First-principles data

formula  system  method  remark  result
cubic BN (F-43m) with Si on 6.25% of the N sites (5.3×10²¹ cm⁻³)  periodic array of neutral dopants, at the undoped r2SCAN lattice, site symmetry -43m, no spin-orbit coupling  LAK on r2SCAN geometries  not checked against measurements; another form is close in energy, and other methods may prefer it; its carriers are neither clearly free nor bound  conduction-band shift ΔE_c relative to the undoped crystal, aligned at the host cores -0.019 eV; retained spectral weight at the conduction band minimum (CBM) 95 %; Si share of the CB edge 8.1 %; minority-spin CBM minus majority-spin CBM 0.077 eV
3C-SiC (space group F-43m) with 1.56% of the Si atoms replaced by Tl (7.6×10²⁰ cm⁻³)  periodic charge-neutral doping, pristine r2SCAN lattice constants, SOC not included  TASK on r2SCAN geometries  not checked against measurements; its carriers are neither clearly free nor bound  conduction-band shift ΔE_c relative to the undoped crystal, aligned at the host cores 0.082 eV; retained spectral weight at the conduction band minimum (CBM) 96 %; Tl share of the CB edge 1.4 %; minority-spin CBM minus majority-spin CBM 0.003 eV
Si (Fd-3m) with Cd on 1.56% of the Si sites (7.7×10²⁰ cm⁻³)  periodic array of neutral dopants, at the undoped r2SCAN lattice, no spin-orbit coupling  HSE06 on r2SCAN geometries  not checked against measurements; its carriers are neither clearly free nor bound  conduction-band shift ΔE_c relative to the undoped crystal, aligned at the host cores 0.070 eV; retained spectral weight at the conduction band minimum (CBM) 97 %; Cd share of the CB edge 1.5 %; minority-spin CBM minus majority-spin CBM 0.016 eV
rhombohedral InGaZnO4 (R3m) with Mn substituting for 11.1% of the Ga (1.4×10²¹ dopants per cm³)  Ga/Zn layer-ordered crystal, periodic neutral dopants, pristine r2SCAN cell, no SOC  DFT (r2SCAN)  not checked against measurements  conduction-band shift ΔE_c relative to the undoped crystal, aligned at the host cores 0.101 eV; retained spectral weight at the conduction band minimum (CBM) 98 %; Mn share of the CB edge 1.3 %; minority-spin CBM minus majority-spin CBM 0.031 eV